compound; symmetry; method; remark; energy relative to the composition-weighted average of Mg2SiS4 and Zn2SiS4 in their Fd-3m forms [meV per atom]
orthorhombic MgZnSiS4; Imma; AM05; doubtful: it includes the strain energy of another functional's geometry; 4.596